tetragonal AgZn2InO4 [I-42m] by SevenNet-0 (machine-learned potential) => elastic constant C44 28.19 GPa, Poisson's ratio (Hill average) 0.404